Ru3NiCuAl3 in Amm2, -0.5% biaxial strain in the (001) plane by r2SCAN => DOS within ~0.2 eV of EF 0.885 states/eV per atom
Ni3PdSi4 in Pm, #6, under uniaxial strain of +1.2% in the [001] direction by PBEsol => V/N 13 Å3/atom